bare W(110), surface W atom (bonded to H and 10 W, and to C of the adsorbate; level with the adsorbate-free surface's top heavy atom; one of 3 alike) beside intact adsorbed Ru(EtCp)2, coverage 0.88 per nm² / r²SCAN ΔSCF on r²SCAN+rVV10 geometries (remark: its lab check passed, but had no case like this; partly dissociated, with a bond stretched by over 18%) / W 4f7/2 binding energy (referenced to the Fermi level, calibrated to one measured line): 31.28 eV / tungsten 4f7/2 core-electron binding energy shift (ΔCEBE) from the same level in the substrate: -0.12 eV / initial-state component of the W 4f7/2 binding energy shift with respect to the substrate line: -0.01 eV / W 4f7/2 XPS shift due to final-state effects, measured from the substrate's own peak: -0.11 eV